Calculated properties

SiGe (space group F-43m), recoiling Si atom, bonded to 4 Ge, 144-atom cell at 0 K, kicked about 3° off [110], 38° from pointing at a bonded neighbour, on a line that passes 0.2 Å from the Si atom 3.9 Å ahead, one trajectory after a recoil of 20.6 eV by r²SCAN (remark: not checked against measurements) -> potential energy over the perfect crystal's (at the trajectory's highest frame) 16.27 eV